Relaxed structures from a DFT study of these cases:
- an O vacancy with added 2 H near the interface of Hf0.5Zr0.5O2/SiO2 on Si(001)
- an O vacancy near the interface of Hf0.5Zr0.5O2/SiO2 on Si(001)

They can include metastable forms and reference structures, such as a clean host or a free molecule. Learned potentials proposed many of the starting structures, and made any amorphous part.

A periodic cell (H6Hf17O129Si122Zr16, charge +1, net moment 1 μB), relaxed in r2SCAN:
290
Lattice="10.8885 0 0 0 10.8885 0 1.0861 -0.355 38.0228" pbc="T T T"
O 2.878 2.727 0.129
O 8.345 8.101 0.195
Si 4.051 3.86 0.292
Si 9.48 9.266 0.281
Si 1.618 1.732 0.432
Si 2.026 7.049 0.393
Si 4.13 9.38 0.421
Si 7.226 6.967 0.522
Si 7.532 1.801 0.582
Si 9.211 3.581 0.613
Si 2.862 0.053 1.62
Si 0.273 8.158 1.559
Si 8.513 0.026 1.728
Si 5.702 2.794 1.663
Si 3.059 5.468 1.734
Si 8.347 5.388 1.814
Si 5.664 8.204 1.758
Si 0.135 2.775 1.866
Si 4.306 1.385 2.986
Si 9.822 6.801 3.016
Si 1.568 9.54 3.013
Si 1.596 4.164 3.089
Si 4.379 6.81 3.143
Si 7.069 9.58 3.065
Si 9.82 1.302 3.206
Si 6.962 4.11 3.174
Si 5.672 0.043 4.4
Si 2.972 2.749 4.393
Si 2.956 8.202 4.401
Si 8.447 8.179 4.389
Si 0.301 -0.037 4.508
Si 8.391 2.717 4.455
Si 0.259 5.504 4.461
Si 5.69 5.481 4.551
Si 1.653 1.384 5.809
Si 7.027 1.377 5.802
Si 4.299 4.095 5.82
Si 9.778 4.103 5.793
Si 7.104 6.849 5.826
Si 1.617 6.861 5.802
Si 9.785 9.513 5.815
Si 4.332 9.557 5.78
Si 8.417 0.019 7.134
Si 3.005 0.035 7.181
Si 0.265 2.746 7.153
Si 5.691 2.752 7.16
Si 2.964 5.491 7.155
Si 8.446 5.466 7.186
Si 0.263 8.179 7.186
Si 5.714 8.212 7.159
Si 4.37 1.402 8.545
Si 9.774 1.379 8.504
Si 1.615 4.136 8.511
Si 7.058 4.099 8.528
Si 4.351 6.83 8.516
Si 1.632 9.546 8.529
Si 7.088 9.569 8.524
Si 9.805 6.826 8.558
Si 11.12 0.001 9.86
Si 5.762 0.056 9.887
Si 8.415 2.731 9.89
Si 3.01 2.811 9.857
Si 5.714 5.475 9.887
Si 11.16 5.465 9.913
Si 3.016 8.2 9.893
Si 8.439 8.206 9.897
Si 1.619 1.412 11.104
Si 9.754 4.112 11.24
Si 7.067 6.848 11.242
Si 4.433 9.568 11.219
Si 7.097 1.376 11.323
Si 4.375 4.135 11.289
Si 1.643 6.839 11.256
Si 9.779 9.555 11.302
Si 3.039 0.118 12.414
Si 11.129 2.684 12.488
Si 3.032 5.538 12.64
Si 8.415 5.509 12.614
Si 11.175 8.191 12.63
Si 8.412 -0.022 12.739
Si 5.745 2.77 12.669
Si 5.788 8.23 12.651
Si 1.61 4.06 13.773
Si 1.751 9.636 13.764
Si 4.364 1.342 13.934
Si 9.847 1.349 13.987
Si 7.075 4.168 14.042
Si 9.808 6.834 14.017
Si 4.348 6.972 14.032
Si 7.125 9.489 14.225
Si 2.712 2.513 15.098
Si 11.001 5.179 15.137
Si 0.638 0.195 15.193
Si 8.758 3.001 15.223
Si 3.424 8.844 15.197
Si 5.217 10.455 15.238
Si 5.915 5.823 15.314
Si 8.341 7.834 15.612
O 1.651 1.394 15.657
O 9.89 4.091 15.742
O 7.121 6.777 15.891
H 0.885 5.803 16.234
O 8.107 2.277 16.548
O 3.172 3.285 16.46
O 11.303 10.23 16.59
H 5.434 -0.006 16.652
O 5.045 5.453 16.66
O 2.727 8.784 16.711
O 9.012 8.028 17.14
Si 1.443 9.364 17.516
Si 7.853 2.841 18.037
Si 2.66 3.36 17.985
O 6.622 3.889 17.977
O 1.145 3.962 18.094
Si 5.299 4.801 18.095
O 10.127 5.842 18.128
O 0.622 8.093 18.078
Si 10.046 7.45 18.27
O 2.66 1.893 18.634
O 9.293 3.403 18.554
O 3.895 4.202 18.68
Si 10.587 4.399 18.725
O 1.967 10.244 18.777
O 7.249 1.713 19.005
O 5.768 5.901 19.222
Si 2.012 0.765 19.57
O 9.662 7.784 19.86
O 6.454 10.239 19.861
O 11.384 1.218 19.962
Si 7.347 0.682 20.227
O 10.808 4.516 20.31
O 8.94 0.37 20.356
H 7.519 7.518 20.576
Si 6.356 5.617 20.679
O 2.893 0.651 20.915
O 7.757 4.891 20.881
Si 10.21 1.07 21.039
O 6.737 7.272 21.125
Hf 5.594 9.298 21.32
Si 10.222 7.312 21.382
O 3.839 8.268 21.502
O 6.802 1.226 21.644
O 5.217 4.991 21.619
O 2.725 5.877 21.672
Zr 9.533 4.606 21.822
O 1.045 7.901 21.763
O 9.925 2.45 21.9
O 3.054 3.286 22.228
Si 3.756 4.725 22.234
Si 2.609 7.442 22.151
O 10.634 0.171 22.334
H 1.112 5.259 22.305
O 9.57 8.397 22.463
O 7.066 9.465 22.624
O 4.765 10.571 22.655
Hf 3.169 1.148 22.789
O 11.419 4.884 22.998
O 2.248 10.077 23.32
Zr 7.573 7.553 23.384
Zr 11.233 9.384 23.413
O 1.473 1.93 23.543
Hf 6.516 0.672 23.574
O 4.927 1.985 23.775
O 2.81 7.56 23.796
Hf 10.319 1.712 23.9
O 3.751 4.96 23.863
O 6.888 5.444 23.936
O 5.501 7.681 23.936
O 8.276 1.781 23.969
O 9.195 4.281 23.991
Zr 4.079 9.3 24.219
Hf 1.926 3.812 24.303
O 11.242 7.795 24.748
O 10.559 -0.115 24.831
Zr 7.501 3.553 24.939
Zr 10.207 5.926 24.874
Hf 5.201 5.96 25.018
O 8.6 7.509 25.016
O 5.994 10.077 24.996
O 3.541 0.345 25.177
O 11.073 3.054 25.324
O 1.25 5.457 25.465
O 6.597 1.563 25.66
O 5.602 4.032 25.738
Zr 4.614 2.165 25.937
O 2.755 3.009 25.916
Hf 1.998 7.301 25.993
O 3.536 8.725 26.091
O 3.683 6.074 26.432
O 6.596 6.332 26.513
O 8.573 9.719 26.634
O 9.67 5.965 26.738
Zr 6.725 10.599 26.828
O 7.946 3.702 26.883
O 1.125 9.111 26.932
Hf 10.437 10.485 26.898
O 1.411 0.79 27.004
Hf 8.203 7.587 27.037
Zr 2.933 10.439 27.029
O 9.895 1.513 27.125
Hf 0.878 2.713 27.247
O 4.739 0.643 27.443
O 6.465 8.75 27.72
Zr 6.459 4.824 27.912
O 1.77 6.851 28.046
O 4.993 3.287 28.11
O 7.297 1.042 28.297
O 10.352 3.915 28.298
O 9.845 7.866 28.256
O 2.277 3.709 28.35
Hf 8.809 2.498 28.472
Zr 3.228 5.508 28.466
O 7.943 6.081 28.69
Hf 9.889 5.815 28.944
O 5.11 6.272 28.907
O 2.706 9.629 28.983
O 10.534 10.332 28.96
Zr 11.631 8.496 29.09
Zr 5.607 1.726 29.309
O 0.863 1.877 29.454
O 7.228 3.445 29.474
Hf 5.683 8.222 29.516
O 5.367 10.403 29.811
O 3.676 1.45 29.934
O 11.091 6.882 30.241
Hf 2.33 2.944 30.286
O 9.211 1.89 30.361
O 2.88 5.055 30.389
O 7.294 8.112 30.498
Hf 3.541 10.314 30.629
Zr 10.839 0.494 30.704
O 9.506 4.676 30.84
O 4.324 8.404 30.989
O 11.73 9.351 30.997
O 5.786 2.503 31.32
Zr 7.866 3.241 31.515
O 1.935 0.843 31.699
O 1.014 3.683 31.719
Si 7.669 8.383 32.049
O 3.462 3.349 32.148
Si 10.543 4.49 32.065
O 7.04 4.955 32.174
O 9.141 7.835 32.282
Hf 11.135 7.846 32.273
O 9.839 0.134 32.411
O 2.36 7.2 32.37
O 7.443 9.945 32.372
Si 4.794 2.585 32.617
Zr 2.488 5.17 32.563
O 7.73 1.692 32.725
O 11.186 5.797 32.745
O 3.182 9.824 32.789
O 6.468 7.602 32.909
Si 8.351 0.239 33.037
O 4.241 1.098 32.989
Si 2.726 0.466 33.099
O 4.701 5.941 33.059
Hf 4.027 7.94 33.087
O 9.728 3.567 33.155
Si 6.349 5.94 33.225
O 5.412 3.313 33.935
O 11.164 8.717 34.037
O 1.907 0.766 34.418
O 2.412 5.203 34.516
O 8.186 0.048 34.649
O 7.165 5.817 34.625
Si 9.959 3.42 34.826
O 3.374 7.617 34.924
O 11.488 2.87 35.152
O 8.763 2.486 35.332
O 9.233 7.458 35.334
O 3.461 2.551 35.407
O 9.615 4.897 35.368
Si 1.939 1.95 35.546
Si 5.089 2.807 35.478
Si 10.726 8.135 35.476
O 6.167 1.575 35.626
Si 8.47 6.048 35.588
Si 2.409 6.45 35.56
Si 7.776 1.234 35.674
O 11.786 6.963 35.824
O 5.432 3.83 36.698
O 10.807 9.229 36.696
O 1.869 1.269 37.01
O 2.857 5.893 37.012
O 7.87 5.987 37.091
O 8.149 0.786 37.166
H 5.863 9.591 37.228
H 10.775 3.65 37.302
O 4.139 7.884 37.958

A periodic cell (H6Hf17O129Si122Zr16, charge +2), relaxed in HSE06:
290
Lattice="10.8885 0 0 0 10.8885 0 1.0861 -0.355 38.0228" pbc="T T T"
O 2.865 2.731 0.113
O 8.329 8.114 0.174
Si 4.038 3.856 0.289
Si 9.465 9.272 0.273
Si 1.609 1.735 0.414
Si 2.013 7.066 0.395
Si 4.107 9.397 0.425
Si 7.213 6.977 0.49
Si 7.517 1.809 0.585
Si 9.183 3.581 0.616
Si 2.835 0.062 1.621
Si 0.246 8.159 1.554
Si 8.486 0.023 1.718
Si 5.676 2.789 1.66
Si 3.036 5.468 1.722
Si 5.641 8.2 1.736
Si 0.114 2.769 1.845
Si 8.315 5.395 1.798
Si 4.274 1.391 2.983
Si 9.788 6.805 3.001
Si 1.534 9.546 3.004
Si 7.036 9.578 3.047
Si 1.565 4.167 3.07
Si 4.353 6.811 3.128
Si 9.792 1.304 3.189
Si 6.931 4.117 3.158
Si 5.635 0.038 4.383
Si 8.357 2.719 4.433
Si 2.933 2.754 4.38
Si 0.22 5.502 4.439
Si 2.921 8.201 4.382
Si 8.408 8.178 4.37
Si 0.262 -0.038 4.497
Si 5.653 5.479 4.538
Si 1.611 1.388 5.79
Si 6.987 1.378 5.778
Si 4.257 4.096 5.805
Si 9.738 4.106 5.772
Si 1.574 6.862 5.78
Si 7.064 6.852 5.807
Si 9.737 9.512 5.795
Si 4.289 9.557 5.762
Si 8.367 0.015 7.111
Si 0.218 2.747 7.13
Si 5.642 2.743 7.139
Si 2.916 5.491 7.133
Si 5.666 8.209 7.136
Si 2.957 0.035 7.159
Si 8.4 5.467 7.163
Si 0.212 8.178 7.162
Si 4.316 1.396 8.529
Si 9.72 1.38 8.473
Si 1.569 4.133 8.489
Si 7.005 4.101 8.495
Si 4.295 6.833 8.491
Si 9.753 6.826 8.538
Si 1.573 9.552 8.499
Si 7.029 9.569 8.501
Si 11.065 0.01 9.83
Si 8.353 2.726 9.849
Si 2.957 2.805 9.843
Si 5.696 0.042 9.873
Si 5.647 5.463 9.851
Si 11.112 5.461 9.883
Si 2.953 8.207 9.858
Si 8.374 8.203 9.87
Si 1.562 1.411 11.092
Si 9.703 4.095 11.189
Si 1.597 6.84 11.22
Si 6.989 6.837 11.2
Si 4.347 9.563 11.209
Si 7.025 1.387 11.286
Si 4.32 4.129 11.276
Si 9.712 9.569 11.257
Si 2.973 0.129 12.425
Si 11.069 2.687 12.469
Si 8.348 5.48 12.533
Si 2.977 5.539 12.618
Si 5.675 8.186 12.616
Si 11.113 8.2 12.56
Si 8.336 -0.002 12.684
Si 5.677 2.757 12.665
Si 1.672 9.621 13.741
Si 1.537 4.089 13.752
Si 9.716 6.839 13.887
Si 4.273 1.371 13.97
Si 9.77 1.355 13.958
Si 7.039 4.157 14.005
Si 4.282 6.919 14.072
Si 6.985 9.512 14.101
Si 0.561 0.203 15.149
Si 2.603 2.563 15.133
Si 10.919 5.244 15.074
Si 8.734 3.034 15.209
Si 3.31 8.794 15.19
Si 5.104 10.428 15.218
Si 5.9 5.768 15.336
Si 8.213 7.89 15.372
O 1.554 1.41 15.601
O 9.844 4.144 15.714
O 7.066 6.81 15.828
H 0.774 5.892 16.181
H 5.398 -0.08 16.633
O 8.158 2.345 16.591
O 2.918 3.298 16.563
O 11.252 10.304 16.588
O 5.227 5.249 16.747
O 2.547 8.677 16.682
O 8.976 8.267 16.8
Si 1.369 9.425 17.507
Si 7.888 2.791 18.099
Si 2.452 3.466 18.089
O 9.914 6.131 18.071
Si 9.784 7.742 18.087
O 6.389 3.395 18.217
O 0.99 4.212 18.231
Si 5.282 4.582 18.193
O 11.278 8.347 18.234
O 9.143 3.698 18.623
O 3.776 4.221 18.716
Si 10.413 4.741 18.736
O 2.099 10.312 18.667
O 2.32 2.057 18.863
O 7.776 1.47 19.042
O 5.922 5.582 19.326
O 8.953 8.235 19.441
Si 1.975 0.702 19.642
O 6.428 10.141 19.914
O 11.298 0.746 20.12
Si 7.36 0.53 20.241
O 10.596 5.058 20.322
O 8.919 -0.181 20.602
Si 9.04 8.986 20.848
Si 6.26 5.337 20.87
O 2.865 0.572 20.985
Si 10.158 0.908 21.201
Hf 5.796 8.849 21.275
O 9.69 2.419 21.4
O 7.78 5.057 21.404
H 0.96 7.262 21.387
O 5.289 4.183 21.512
O 7.018 1.197 21.643
O 6.077 6.798 21.552
O 10.397 8.827 21.62
O 3.224 5.697 21.699
O 3.936 8.284 21.79
O 7.788 8.632 21.847
Zr 9.69 4.357 21.87
O 1.444 7.506 22.183
O 2.846 3.102 22.307
Si 3.888 4.328 22.291
Si 3.011 7.123 22.389
H 9.559 6.506 22.616
O 5.303 10.268 22.604
O 10.444 0.305 22.666
Hf 3.044 1.016 22.898
O 11.242 4.657 23.141
Zr 7.591 6.583 23.186
Zr 11.396 9.296 23.314
O 2.387 9.903 23.296
Hf 6.544 0.827 23.57
O 4.869 1.914 23.62
O 1.374 1.758 23.735
O 3.824 4.61 23.922
O 6.464 5.058 23.873
O 8.441 1.944 24.023
O 8.835 4.742 23.951
O 3.269 7.222 24.02
O 5.816 7.628 24.047
Zr 4.372 9.179 24.177
Hf 1.8 3.775 24.251
Hf 10.347 1.437 24.53
Zr 10.357 5.976 24.702
O 11.411 7.792 24.678
O 8.613 7.343 24.762
O 6.144 10.161 24.912
O 3.608 0.299 25.03
Hf 5.053 5.947 25.048
O 10.696 10.405 24.952
Zr 7.469 3.602 25.06
O 11.024 3.132 25.443
O 1.364 5.478 25.4
O 6.576 1.664 25.531
Zr 4.544 2.176 25.762
O 2.701 2.932 25.932
O 5.562 3.995 25.964
O 3.654 8.742 26.044
Hf 2.099 7.266 26.07
O 6.661 6.237 26.396
O 3.722 6.04 26.541
O 8.494 9.695 26.467
O 9.8 6.024 26.63
O 9.81 1.328 26.845
Hf 8.258 7.547 26.788
Zr 6.716 10.583 26.816
O 1.375 0.719 26.906
O 7.995 3.724 26.933
O 1.278 9.057 26.946
Zr 2.944 10.441 26.948
Hf 10.401 10.185 26.976
O 4.691 0.814 27.326
Hf 1.001 2.67 27.313
O 6.467 8.751 27.608
O 9.97 8.111 27.935
Zr 6.521 4.885 27.972
O 1.861 6.818 28.101
O 7.255 1.079 28.203
O 10.379 3.843 28.222
Hf 8.868 2.396 28.372
O 2.314 3.749 28.374
O 4.951 3.627 28.513
Zr 3.384 5.475 28.569
O 8.067 6.178 28.569
Hf 9.978 5.795 28.762
O 5.236 6.363 28.91
O 2.768 9.693 28.925
O 10.63 10.361 28.984
Zr 0.847 8.492 29.073
Zr 5.627 1.846 29.297
O 0.961 1.869 29.39
O 7.365 3.418 29.422
Hf 5.786 8.311 29.478
O 5.417 10.453 29.685
O 3.754 1.484 29.93
O 10.996 6.94 30.106
O 9.296 1.83 30.258
Hf 2.396 2.963 30.297
O 2.89 5.089 30.425
O 7.409 8.211 30.437
Hf 3.614 10.342 30.583
Zr 10.919 0.502 30.701
O 9.603 4.634 30.763
O 4.409 8.461 30.941
O 0.936 9.337 30.966
O 5.875 2.509 31.297
Zr 7.969 3.254 31.462
O 2.003 0.857 31.658
O 1.084 3.654 31.727
Si 10.615 4.489 32.01
Si 7.744 8.405 32.008
O 3.551 3.384 32.109
O 7.094 4.935 32.121
O 2.429 7.209 32.336
O 9.204 7.846 32.257
Hf 11.186 7.868 32.265
O 9.906 0.118 32.368
O 7.504 9.954 32.372
O 7.844 1.704 32.644
Si 4.871 2.604 32.592
Zr 2.556 5.183 32.579
O 11.269 5.812 32.64
O 3.252 9.846 32.743
O 6.532 7.592 32.813
O 4.302 1.118 32.934
Si 8.424 0.25 33.01
O 4.763 5.957 33.022
Si 2.794 0.482 33.065
O 9.783 3.606 33.115
Hf 4.089 7.955 33.057
Si 6.415 5.941 33.166
O 5.46 3.324 33.919
O 11.194 8.735 34.012
O 1.958 0.786 34.367
O 2.455 5.243 34.505
O 8.25 0.087 34.617
O 7.228 5.839 34.562
Si 10.007 3.442 34.797
O 3.439 7.636 34.885
O 11.531 2.881 35.114
O 8.803 2.512 35.281
O 9.661 4.918 35.331
O 9.28 7.469 35.301
O 3.501 2.55 35.367
Si 1.978 1.955 35.516
Si 5.126 2.809 35.463
Si 2.462 6.492 35.549
Si 10.758 8.161 35.462
Si 7.823 1.263 35.648
O 6.214 1.586 35.581
Si 8.512 6.065 35.556
O 11.842 7.01 35.784
O 5.447 3.814 36.695
O 10.816 9.238 36.688
O 1.893 1.27 36.97
O 2.881 5.926 36.996
O 7.891 6.003 37.043
O 8.18 0.828 37.139
H 5.835 9.613 37.231
H 10.721 3.625 37.287
O 4.106 7.914 37.965

A periodic cell (H6Hf17O129Si122Zr16, charge +1, net moment 1 μB), relaxed in HSE06:
290
Lattice="10.8885 0 0 0 10.8885 0 1.0861 -0.355 38.0228" pbc="T T T"
O 2.864 2.737 0.156
O 8.335 8.116 0.229
Si 4.034 3.87 0.31
Si 9.464 9.282 0.308
Si 2.015 7.075 0.418
Si 4.117 9.401 0.437
Si 1.606 1.744 0.453
Si 7.21 6.988 0.541
Si 7.516 1.82 0.62
Si 9.19 3.592 0.644
Si 2.851 0.071 1.635
Si 0.26 8.178 1.577
Si 8.501 0.041 1.747
Si 5.684 2.816 1.683
Si 3.048 5.484 1.744
Si 8.331 5.407 1.828
Si 5.65 8.224 1.77
Si 0.122 2.79 1.879
Si 4.293 1.403 2.994
Si 9.81 6.818 3.02
Si 1.557 9.559 3.021
Si 1.584 4.183 3.091
Si 4.369 6.825 3.148
Si 7.056 9.596 3.072
Si 9.811 1.317 3.214
Si 6.948 4.131 3.183
Si 5.661 0.062 4.397
Si 8.381 2.736 4.45
Si 2.959 2.769 4.389
Si 2.947 8.22 4.397
Si 8.436 8.196 4.385
Si 0.293 -0.019 4.511
Si 0.247 5.521 4.456
Si 5.678 5.501 4.555
Si 1.645 1.405 5.8
Si 7.017 1.395 5.79
Si 4.286 4.112 5.811
Si 9.769 4.121 5.781
Si 1.607 6.878 5.788
Si 7.097 6.87 5.818
Si 9.774 9.528 5.804
Si 4.324 9.575 5.769
Si 8.408 0.036 7.113
Si 0.258 2.767 7.135
Si 5.68 2.768 7.141
Si 2.954 5.513 7.136
Si 5.708 8.234 7.141
Si 3 0.056 7.162
Si 8.44 5.485 7.167
Si 0.254 8.196 7.166
Si 4.363 1.418 8.524
Si 9.766 1.398 8.473
Si 7.048 4.118 8.495
Si 1.607 4.157 8.488
Si 9.799 6.843 8.533
Si 4.344 6.851 8.487
Si 1.626 9.565 8.495
Si 7.082 9.588 8.501
Si 11.117 0.02 9.815
Si 8.405 2.75 9.845
Si 3.007 2.835 9.825
Si 5.706 5.494 9.846
Si 5.758 0.074 9.861
Si 11.153 5.485 9.884
Si 3.012 8.225 9.853
Si 8.433 8.222 9.864
Si 1.614 1.431 11.053
Si 9.738 4.128 11.192
Si 1.647 6.864 11.208
Si 7.059 6.859 11.198
Si 4.428 9.581 11.185
Si 7.092 1.406 11.282
Si 4.375 4.159 11.252
Si 9.779 9.576 11.25
Si 3.043 0.15 12.36
Si 11.115 2.699 12.422
Si 5.748 2.802 12.631
Si 8.399 5.514 12.566
Si 3.035 5.569 12.59
Si 5.777 8.231 12.606
Si 11.179 8.215 12.569
Si 8.415 0.005 12.671
Si 1.596 4.086 13.681
Si 1.758 9.662 13.695
Si 4.36 1.38 13.882
Si 9.842 1.37 13.927
Si 9.804 6.848 13.927
Si 7.068 4.189 14.025
Si 4.353 6.972 14.011
Si 7.123 9.517 14.128
Si 2.702 2.568 15.025
Si 0.651 0.235 15.11
Si 10.992 5.192 15.052
Si 3.45 8.881 15.105
Si 8.758 3.011 15.183
Si 5.234 10.486 15.153
Si 5.918 5.842 15.329
Si 8.336 7.878 15.476
O 1.647 1.444 15.568
O 9.9 4.099 15.673
O 7.133 6.827 15.802
H 0.891 5.809 16.141
O 3.122 3.394 16.368
O 8.14 2.282 16.519
O 11.325 10.271 16.503
H 5.459 -0.002 16.572
O 2.786 8.867 16.628
O 5.136 5.511 16.731
O 9.045 8.103 16.973
Si 1.47 9.392 17.403
Si 2.65 3.421 17.905
O 0.67 8.068 17.861
Si 7.864 2.812 18.016
O 6.605 3.813 17.973
O 10.089 5.874 17.975
O 1.141 4.034 18.079
Si 10.075 7.486 18.064
Si 5.344 4.8 18.153
O 2.593 1.913 18.455
O 9.293 3.43 18.521
O 3.898 4.199 18.633
Si 10.556 4.464 18.625
O 1.931 10.252 18.698
O 7.319 1.649 18.981
O 5.848 5.804 19.335
Si 2.022 0.792 19.438
O 9.745 7.86 19.645
O 6.557 10.123 19.817
O 11.419 1.227 19.939
Si 7.403 0.582 20.174
O 10.74 4.688 20.22
O 9.001 0.286 20.286
O 2.974 0.743 20.731
Si 6.389 5.593 20.838
Si 10.24 1.002 20.987
O 3.888 8.278 20.983
O 7.81 4.864 21.057
Si 10.431 7.529 21.072
O 1.16 7.945 21.224
Hf 5.703 9.092 21.219
O 2.857 5.898 21.445
O 6.541 7.13 21.437
O 6.87 1.083 21.613
O 5.245 4.764 21.657
Si 2.691 7.487 21.703
O 9.905 2.389 21.843
Zr 9.659 4.508 21.797
Si 3.739 4.764 22.195
O 10.652 0.078 22.277
O 2.975 3.347 22.265
O 9.85 8.327 22.349
Hf 3.117 1.163 22.613
O 4.773 10.401 22.563
O 7.06 9.334 22.745
H 8.978 6.125 22.972
O 11.147 4.863 23.156
O 2.252 10.27 23.194
O 2.656 7.847 23.298
O 1.399 1.954 23.449
Zr 7.298 7.391 23.426
Zr 11.442 9.229 23.366
Hf 6.516 0.518 23.511
O 4.84 1.808 23.674
Hf 10.315 1.437 23.824
O 3.597 5.097 23.821
O 8.292 1.673 23.984
O 6.743 5.346 24.041
O 5.342 7.59 24.089
Hf 1.786 3.89 24.154
Zr 3.986 9.307 24.175
O 9.096 4.231 24.544
Zr 10.111 6.029 24.777
O 11.315 7.801 24.788
O 10.649 10.587 24.807
O 8.506 7.504 24.994
O 5.874 10.045 25.032
Zr 7.348 3.45 25.052
Hf 5.083 5.828 25.143
O 3.437 0.211 25.221
H 10.128 3.493 25.207
O 10.961 2.899 25.313
O 1.124 5.403 25.496
O 6.5 1.511 25.59
Zr 4.423 2.018 25.724
O 5.384 3.873 25.726
O 2.612 2.957 25.812
O 3.314 8.629 25.991
Hf 1.854 7.162 26.231
O 3.575 6.033 26.55
O 6.543 6.26 26.604
O 8.5 9.745 26.628
O 9.681 6.07 26.736
Zr 6.651 10.624 26.826
Hf 10.392 10.421 26.924
O 1.383 0.713 27.03
O 7.742 3.652 27.007
Hf 8.18 7.584 27.028
O 1.076 9.051 27.069
Zr 2.874 10.338 27.053
O 9.861 1.45 27.163
Hf 0.893 2.647 27.321
O 4.625 0.756 27.419
O 6.409 8.781 27.716
O 10.312 3.891 28.232
Zr 6.489 4.926 28.152
O 1.658 6.717 28.198
O 7.176 1.102 28.284
O 9.815 7.926 28.265
O 2.255 3.666 28.387
Hf 8.768 2.481 28.481
O 4.877 3.659 28.527
Zr 3.309 5.412 28.585
O 7.999 6.126 28.77
Hf 9.952 5.839 28.896
O 5.096 6.389 29.009
O 2.701 9.597 29.032
O 10.509 10.336 28.996
Zr 11.583 8.511 29.165
Zr 5.535 1.839 29.319
O 11.722 1.873 29.463
O 7.247 3.444 29.56
Hf 5.686 8.336 29.56
O 5.327 10.462 29.797
O 3.652 1.473 29.973
Hf 2.291 2.936 30.341
O 10.997 6.921 30.293
O 9.179 1.85 30.367
O 2.783 5.048 30.445
O 7.308 8.204 30.521
Zr 10.791 0.494 30.727
Hf 3.524 10.347 30.665
O 9.533 4.624 30.85
O 11.678 9.366 31.044
O 4.345 8.481 31.058
O 5.788 2.469 31.353
Zr 7.875 3.233 31.559
O 1.897 0.857 31.713
O 1.011 3.65 31.807
Si 10.54 4.477 32.097
Si 7.658 8.403 32.085
O 3.472 3.375 32.159
O 7.02 4.936 32.206
O 9.117 7.843 32.341
Hf 11.104 7.843 32.313
O 9.816 0.132 32.433
O 2.354 7.192 32.388
O 7.419 9.951 32.453
Si 4.78 2.576 32.634
Zr 2.475 5.17 32.617
O 7.737 1.699 32.766
O 11.186 5.79 32.757
O 3.125 9.834 32.816
O 6.453 7.594 32.905
O 4.193 1.099 32.987
Si 8.342 0.245 33.084
Si 2.678 0.473 33.119
O 4.688 5.953 33.095
Hf 4.006 7.951 33.112
O 9.71 3.583 33.197
Si 6.337 5.943 33.242
O 5.391 3.29 33.958
O 11.147 8.72 34.074
O 1.867 0.792 34.434
O 2.393 5.23 34.554
O 7.156 5.839 34.641
O 8.195 0.067 34.696
Si 9.942 3.436 34.867
O 3.355 7.64 34.951
O 11.47 2.888 35.195
O 3.445 2.546 35.429
O 8.749 2.503 35.373
O 9.592 4.911 35.403
O 9.223 7.469 35.37
Si 5.071 2.798 35.502
Si 10.711 8.149 35.513
Si 1.918 1.96 35.575
Si 8.452 6.066 35.614
Si 2.396 6.479 35.593
Si 7.767 1.25 35.712
O 6.157 1.575 35.653
O 11.775 6.985 35.864
O 5.413 3.825 36.716
O 10.789 9.245 36.727
O 1.86 1.273 37.032
O 2.847 5.921 37.04
O 7.848 6.013 37.112
O 8.13 0.811 37.205
H 5.845 9.608 37.242
H 10.74 3.652 37.327
O 4.121 7.91 37.986
